We ran PBEsol on r2SCAN geometries on S on Hf's site at the I2 stacking fault on (0001) in Hf [P63/mmc] (remark: not checked against measurements; the defect leaves one of the sites that were tried; a lower structure may be missing) and found that its E_seg at the site nearest the fault plane, negative for binding is -0.730 eV.
When an O atom (bonded to 1 In and 3 Zn; 3.00 Å from the defect) at an O vacancy (charge +2; the missing O was bonded to 2 In and 2 Zn; nearest metals Zn at 2.2 Å, Zn at 2.7 Å, In at 2.8 Å, In at 3.0 Å and Zn at 3.1 Å) in In-Zn-O in the amorphous phase (In:Zn at. ratio 1:2) is calculated with HSE06 on r2SCAN geometries (remark: such values missed their lab check; a learned potential made the glass), the NQCC C_Q for ¹⁷O is -3.77 MHz.
When the recoil ejection of MoCl2 from the surface of monolayer of MoS2 with S replaced by Cl at 2.9 per nm² (13.12 eV recoil along the outward surface normal applied to MoCl2 as a unit, bridging ligands included, 4 Mo-S and 4 Cl-Mo surface bonds, Mo 1.90 Å beneath the topmost atom, 1.40 nm² supercell, T = 0 K, single MD trajectory) is calculated with r2SCAN molecular dynamics, the maximum substrate atom displacement at the moment of MoCl2 escape is 3.57 angstrom.
When technetium replacing zirconium (Tc(Zr)) in baddeleyite (ZrO2) (charge +1, spin 1, about C1 symmetry, nucleus: Zr with 7 O at 2.04 to 2.28 Å, 3.43 Å from the atom with the most spin) is calculated with DD-PBE0 on HSE06 geometries (remark: hardly checked against measurements for such a metal; the isotropic part lacks core polarization), the axial hyperfine parameter b of ⁹¹Zr (defined by A∥ = a + 2b) is -0.77 MHz.
When interstitial H in a non-crystalline In-Ga-Sn mixed oxide (In:Ga:Sn = 4:1:1 by moles of metal) (155-atom supercell, sample 2) is calculated with DFT-r2SCAN (remark: a learned potential made the glass; the activation energy is too high, to judge by measurements on In-Ga-Zn oxides), the macroscopic migration barrier, highest saddle on the easiest long-range path minus deepest-site energy, q = +1 is 1.27 eV.
When the etch step (*N)3SiF + HCl(g) → (*N)2SiClF + *NH (HCl breaking the Si-N back bond) on amorphous Si3N4 functionalized with NH2 (4.3/nm²) and NH (4.3/nm²) (site: Si, initial bonds: F 1.61 Å, N 1.74 Å, N 1.74 Å, N 1.75 Å, bond broken: 1.74 Å, cell area: 1.16 nm²) is calculated with transition-state theory on RPBE//r2SCAN+rVV10 (remark: r2SCAN+rVV10 missed its lab check on barriers; a higher saddle may lie on the way; a proton is already shared or passed in the adsorbed state; its edge-sharing tetrahedra may be unusually reactive; one patch of a glass that a learned potential made; one site of one small amorphous model; the saddle covers only a later part of the step; the surface is metastable, as it has a lower form), the log10 k (k in s⁻¹, reaction from the adsorbed state, 25 °C) is -27.0, the log10 k (k in s⁻¹, reaction from the adsorbed state, 250 °C) is -10.0 and the log10 k (k in s⁻¹, reaction from the adsorbed state, 600 °C) is -0.9.
When the hydrogen–sulfur complex (H(i)–S(Si)) in diamond cubic Si (charge 0, spin 1/2, about C3v symmetry, nucleus: S with 3 Si at 2.33 to 2.34 Å, part of the defect, 2.33 Å from the atom with the most spin) is calculated with r2SCAN on HSE06 geometries (remark: the cell is far too small for this state), the quadrupole coupling constant (QCC) eQV_zz/h for sulfur-33 is 23.4 MHz and the net spin within the atom's Voronoi cell is 0.038 electrons.
When the reaction O-SiI3* + NH3 → O-SiI2(NH2)* + HI (co-reactant's ligand exchange; following O-H* + SiI4 → O-SiI3* + HI; the grafted Si is bonded to one O of the surface) on hydroxylated α-cristobalite SiO2(101) (single silanols, 4.9 OH/nm²) (1.63 nm² supercell) is calculated with transition-state theory on r2SCAN+rVV10 (remark: this method missed its lab check on barriers), the common logarithm of the reaction rate in s⁻¹ per open site under 1 Torr of reactant gas at 100 °C is 2.9, the common logarithm of the reaction rate in s⁻¹ per open site under 1 Torr of reactant gas at 200 °C is 2.9, the common logarithm of the reaction rate in s⁻¹ per open site under 1 Torr of reactant gas at 300 °C is 3.0, the common logarithm of the reaction rate in s⁻¹ per open site under 1 Torr of reactant gas at 400 °C is 3.0, the base-10 logarithm of the forward reaction rate constant (s⁻¹) from the adsorbed complex at 100 °C is 5.7 and the base-10 logarithm of the forward reaction rate constant (s⁻¹) from the adsorbed complex at 200 °C is 7.6.
When the reaction Cu* + Br* + Hhfac(g) → Cu vacancy + Cu(hfac)(g) + HBr(g) at a top Cu atom (originally bonded to 3 Br) on (110) CuBr (1.78 nm² surface cell) is calculated with HSE06-D3(BJ)//r2SCAN+rVV10 (remark: r2SCAN+rVV10 missed its lab check on which materials etch; the whole slab distorted, so it may not be the real surface), the overall ΔE per removed atom is 3.48 eV.
When an ordered monolayer of the phosphonic acid C7H9O3P (R-PO(OH)2 → RPO3H* + ½ H2, R = benzyl) on clean Ir(111) single-crystal surface (3.93 molecules/nm², 2 per cell) is calculated with rev-vdW-DF2 (remark: this kind of calculation missed its lab check; such tilts were far too large), the average cant angle of the tails, measured from the surface normal is 56 °.
We ran r2SCAN+rVV10 on a 4-atom Nb cluster on bare CoSi2(111), ending in a Si-Co-Si trilayer (lowest form found, unreacted with the surface) (remark: this method missed its lab check; rests on an intact structure that is metastable against reacting with the surface; the flat form isn't level) and found that its island binding energy per atom with respect to well-separated adatoms (> 0 if bound) is -1.04 eV, its energy per atom above the bulk-metal reference is 0.26 eV, its binding energy per atom relative to free atoms (positive = bound) is 6.50 eV and its energy required to break up into separate 2- and 2-atom clusters on the surface is 0.75 eV.
When the niobium–magnesium complex (Nb(Hf)–Mg(Hf)) in monoclinic HfO2 [#14] (most stable configuration of each charge state) is calculated with DD-r2SCAN (remark: not checked against measurements), the relaxation volume for q = -1, EF at the VBM is -2.9 Å^3, the charge-state -1 relaxation volume, Fermi level pinned to the conduction band edge is -4.2 Å^3, the slope of defect formation energy vs. (001) biaxial tensile strain, charge state -1, Fermi level at VBM is 55 meV/% and the strain sensitivity of the charged-state formation energy at the VBM, q = -1, uniaxial tensile stress along [100], signed per unit tensile strain is -24 meV/%.
When palladium diffusing by the vacancy mechanism in MoN [#62] (on the Mo site, paired with a V_Mo, axes b < c < a) is calculated with RPBE on r2SCAN geometries (remark: the same calculation in r2SCAN missed its lab check; the perfect host can distort, which makes this less sure; a structure wasn't relaxed in its final electronic state), the Ea for diffusion at constant cv is 2.24 eV.
When interstitial Cl in Nb [Im-3m] (under 1 bar each of HCl and H2, if no compound forms) is calculated with r2SCAN+rVV10 on rescaled r2SCAN geometries (remark: not checked against measurements), the log10 of the chlorine solubility (atoms per host atom) at 100 °C is -25.2, the log10 of the chlorine solubility (atoms per host atom) at 400 °C is -16.2 and the log10 of the chlorine solubility (atoms per host atom) at 800 °C is -11.9.
We ran transition-state theory on PBEsol with r2SCAN+rVV10's prefactor on a lone V ad-atom on Al(111) (remark: the same calculation in r2SCAN+rVV10 missed its lab check on barriers; only a scale, as the barrier is under 3 kT) and found that its k_hop per path along the easiest direction (T = 250 °C) is 2.2e+11 s⁻¹ and its k_hop per path along the easiest direction (T = 400 °C) is 3.7e+11 s⁻¹.
We ran PBEsol on r2SCAN geometries on magnesium diffusing interstitially in TaN [#189] (remark: not checked against measurements; may not be converged with the cell's size) and found that its transition-state solution energy of Mg, highest saddle, vs. elemental bulk Mg is 10.32 eV.
We ran r2SCAN on HSE06 geometries on F on O's site next to Ge on Y's site in cubic Y2O3 [Ia-3] (charge -1, spin 1/2, on the Y site with 6 O at a mean 2.28 Å, about C1 symmetry, nucleus: Y with 1 F at 2.22 Å and 5 O at 2.23 to 2.34 Å, 3.48 Å from the atom with the most spin) (remark: the isotropic part lacks core polarization) and found that its ⁸⁹Y isotropic hyperfine coupling constant is -9.69 MHz and its Y-89 axial HFCC b (A∥ = a_iso + 2b) is -1.92 MHz.
We ran HSE06 on r2SCAN geometries on a Zn atom (bonded to 4 O at 1.91 to 2.03 Å) in amorphous In-Zn oxide (In:Zn = 2:1) (defect-free, quenched sample 8) (remark: such values missed their lab check; a learned potential made the glass) and found that its zinc-67 quadrupolar coupling C_Q is 21.8 MHz.
When Ir on Nb's site in NbN [P-6m2] is calculated with optB86b-vdW on r2SCAN geometries (remark: not checked against measurements), the Ir impurity formation energy, referenced to bulk Ir and bulk Nb is 4.59 eV.
When an O atom (bonded to 1 Ga and 3 Zn; 3.28 Å from the defect) at an O vacancy holding one H (charge +1; as H on metal; the missing O was bonded to 1 Ga and 2 Zn; nearest metals Zn at 1.7 Å, Zn at 2.0 Å, Ga at 2.9 Å, Ga at 3.0 Å and Ga at 3.4 Å) in Ga-Zn-O in the amorphous phase (Ga:Zn at. ratio 1:1) is calculated with DFT-r2SCAN (remark: such values missed their lab check; a learned potential made the glass), the NQCC C_Q for ¹⁷O is -3.26 MHz and the η (EFG) is 0.42.
When the reaction Ru(cyclo[C(C(CH3)2)CHCHC(CH3)CHCH])(chd)* → Ru(chd)* + cyclo[C(C(CH3)2)CHCHC(CH3)CHCH]* on Ru(10-11) (chd: 1,3-cyclohexadiene) is calculated with RPBE//rev-vdW-DF2 (remark: an adsorbate's ring lies on the surface, and has nearly left its metal; the saddle has no imaginary mode on a rigid slab; the barrier may be too low, as DFT didn't follow the whole path), the barrier height from the adsorbed reactant to the transition state is 0.56 eV.
We ran DFT-r2SCAN on an O atom (bonded to 2 Ga and 1 Zn; 2.79 Å from the defect) at an O vacancy (charge +2; the missing O was bonded to 2 Ga and 1 Zn; nearest metals Zn at 2.1 Å, Ga at 2.4 Å, Ga at 2.6 Å, Ga at 2.9 Å and Ga at 3.2 Å) in amorphous Ga-Zn oxide (Ga:Zn = 5:1) (remark: not checked against measurements; a learned potential made the glass; without the cell's charged background, about 0.2 eV higher per unit of positive charge; with the core hole its sign may differ) and found that its initial-state O 1s binding energy relative to the average for oxygen in the defect-free film is 0.35 eV and its ΔEB(O 1s, initial state) with respect to the same site in the defect-free cell is 0.29 eV.
When Pca2₁ HfO2 with 12.5% La on cation sites and 6.25% F on anion sites (0 GPa, Hf28La4O60F4 quasirandom supercell, single configuration) is calculated with r2SCAN+rVV10, the Z*(La), mean is 4.27 e, the Z*(Hf), mean is 5.15 e, the Z*(O), mean is -2.59 e and the Z*(F), mean is -1.57 e.
We ran r2SCAN on r2SCAN+rVV10 geometries on the adsorbed product of the step O-H* + Sn(iPr)(NMe2)3 → O-Sn(iPr)(NMe2)2* + HNMe2 on hydroxylated wurtzite ZnO(0001), with 5.6 bridging OH per nm² (coverage 0.92 per nm²) (remark: the slab has an unscreened polarization field; the product may have lower forms) and found that its change in the vacuum energy level from the adsorbate-free to the adsorbate-covered surface is 0.40 eV.
When an O atom (bonded to 4 Hf at 2.12 to 2.29 Å; 4.0 Å from the defect's centre; 4.1 Å into the monoclinic HfO2(010) from the electrode's outer plane) at N on O's site (1.5 Å outside the electrode's outer plane) in a stack of W(110)-electrode/monoclinic HfO2(010)/W(110)-electrode structure is calculated with PBEsol ΔSCF on r2SCAN geometries (remark: atoms' shifts narrowly missed their lab check; one small model of the interface; atoms move off their sites; the oxide's binding energies are probably too high), the O 1s BE (vs. EF, calibrated to one measured line) is 531.52 eV.
When WC [P-6m2] (WC-type structure, in compression along [0001], other stresses relaxed) is calculated with DFT-r2SCAN, the lateral strain normal to both the load axis and [2-1-10] at 12% axial compression is 2.9 %, the lateral strain normal to both the load axis and [2-1-10] at 14% axial compression is 3.6 %, the lateral strain normal to both the load axis and [2-1-10] at 16% axial compression is 4.5 %, the lateral strain normal to both the load axis and [2-1-10] at 18% axial compression is 5.9 %, the lateral strain normal to both the load axis and [2-1-10] at 19% axial compression is 7.2 % and the lateral strain normal to both the load axis and [2-1-10] at 20% axial compression is 8.6 %.
We ran TASK on interstitial O near the interfaces of the ZrO2/SiO2 stack on Si(001) (2.4 Å into the amorphous SiO2 from interface 3, the second interface of SiO2 with ZrO2, bonded to 2 Si at charge 0, bonded to 2 Si at charge -2) (remark: one site in one model; the defect moves or rebonds away from this site; not converged with the cell's size; the same calculation in HSE06 missed its lab check) and found that its effective correlation energy U (negative for negative-U behavior), charge state -1 is -0.22 eV.
We ran DFT-r2SCAN on Au segregated at the Σ9 (221)[1-10] symmetric tilt grain boundary in bcc Mo (1 solute atom per 0.89 nm²) (remark: only its sign was checked against measurements) and found that its change in ideal work of separation per segregant atom, Rice-Wang thermodynamic model, segregant at its most favourable site on either fracture surface (negative if embrittling) is -0.89 eV and its W_sep(segregated) − W_sep(clean), solute at the lowest-energy site on either fracture surface is -0.16 J m-2.
We ran DFT-r2SCAN on AuAl2 [#225] (cubic fluorite, shear plane (111), shear direction [11-2], all other σij = 0) and found that its relative volume change at 1.4% shear strain is 0.0 %, its relative volume change at 3.5% shear strain is 0.0 %, its relative volume change at 7% shear strain is 0.0 %, its relative volume change at 10.5% shear strain is 0.1 %, its relative volume change at 14% shear strain is 0.2 % and its relative volume change at 17.5% shear strain is 0.4 %.
When interstitial H atom in the vicinity of the a-Al2O3/a-Si3N4 interface (depth of 1.1 Å in amorphous Si3N4 from interface 2, 1 O neighbor(s) in charge state +1, 1 Al and 1 Si neighbor(s) in charge state -1) is calculated with DFT-HSE06 (remark: one site in one model; this method missed its lab check), the isotropic N-14 hyperfine coupling constant of the atom with the largest spin density, charge state 0 is 25.8 MHz.
We ran DFT-HSE06 on an As vacancy with added NH near the interface of Al2O3 on As-terminated In0.5Ga0.5As(001) (d = 1.1 Å into In0.5Ga0.5As, interface 1: upper As-term. In0.5Ga0.5As(001)/Al2O3) (remark: one site in one model) and found that its total spin magnetic moment (q = 0) is 1 μB and its largest Hirshfeld atomic magnetic moment, on In, in charge state 0 is 0.39 μB.
We ran r2SCAN+rVV10 on one triplet O2 molecule in amorphous SiOₓ with x = 1.5 (modelled as Si44O66) (remark: not checked against measurements; the glass is a bond-switching model; the search can miss sites where the gas takes an electron or reacts) and found that its solution energy at the most stable site (relative to the free gas, negative if bound, median of 5 cells) is -0.32 eV and its ΔE_sol with ZPE (most stable site, relative to the free gas, < 0 if bound, median of 5 cells) is -0.29 eV.